Computed values

the aqueous cleavage of the Ge-O bond of Ge(OH)3-OGe(OH)3 (a cluster model of GeO2) by OH⁻, 2 further explicit waters, etchant at 1 mol/L, associative path by B3LYP-D4/C-PCM (remark: this method missed its lab check) => Gibbs energy change at 25 °C on going from the structure at the foot of the ωB97M-V barrier to the one at its top 23.5 kJ/mol
aqueous cleavage of the Si-N bond of the silicon oxynitride cluster model Si(OSiH3)(NH2)2-NHSiH3 by HF2⁻ with NH4⁺, associative mechanism, 3 additional explicit waters, preformed etchant complex at 1 mol/L by B3LYP-D4/C-PCM (remark: this method missed its lab check; probably overstates the barrier, as another protonated group would leave first; another path, with a much lower barrier, may be taken instead; ωB97M-V's Si-N barriers are far below those from measured etch rates) => Gibbs energy change at 25 °C on going from the structure at the foot of the ωB97M-V barrier to the one at its top 55.2 kJ/mol
reaction GeH3-H + OH⁻ in water with N(CH3)4⁺, breaking the Ge-H bond, associative mechanism, 3 additional explicit waters, preformed etchant complex at 1 mol/L by B3LYP-D4/C-PCM (remark: this method missed its lab check; rough, as its top isn't a saddle; ωB97M-V's barriers for Ge and SiGe are far above those from measured etch rates) => Gibbs energy change at 25 °C on going from the structure at the foot of the ωB97M-V barrier to the one at its top 130.6 kJ/mol
Ge-H bond breaking of GeH2(SiH3)-H, modeling SiGe, by water with the help of H3PO4 in aqueous medium, explicit solvation by 3 extra waters, 1 molar etchant, direct channel, not via an adduct by B3LYP-D4/C-PCM (remark: this method missed its lab check; ωB97M-V's barriers for Ge and SiGe are far above those from measured etch rates) => Gibbs energy change at 25 °C on going from the structure at the foot of the ωB97M-V barrier to the one at its top 147.9 kJ/mol